## H-terminated Si(100)-(2×1) (one H per dimer atom), surface Si atom (bonded to 3 Si, and to O of the adsorbate; level with the adsorbate-free surface's top heavy atom) beside reacted butanal (turned into C4H9O (with H from the slab, on Si)), surface concentration Γ = 0.85 nm⁻²
r²SCAN on r²SCAN+rVV10 geometries results
remark: other products may be lower
Bader effective charge of silicon in the ground state: 0.89 e
q_Bader(Si) with the core hole (hole charge included): -0.22 e